TaNbP2 (Pc); PW91 (remark: doubtful: it includes the strain energy of another functional's geometry); mixing energy relative to NbP and TaP in the I41md structure: -1.832 meV/atom